Calculated properties

low-density non-crystalline InGaZnO₄ (mass density 5.24 g/cm³), O atom (bonded to 2 In and 1 Ga; 2.92 Å from the defect) at an O vacancy holding one H (charge -1; as H on metal; the missing O was bonded to 2 Ga and 2 Zn; nearest metals Ga at 1.8 Å, Zn at 2.5 Å, Ga at 2.9 Å, In at 3.3 Å and Zn at 3.5 Å) | LAK on r2SCAN geometries (remark: such values missed their lab check; a learned potential made the glass; it may ionize in a larger cell; metals trap two of the electrons, and in HSE06 such forms are almost never as stable as charge +1; includes a lasting rearrangement of the glass; the sign means little, as η is near 1) | ¹⁷O quadrupolar coupling constant C_Q: -3.51 MHz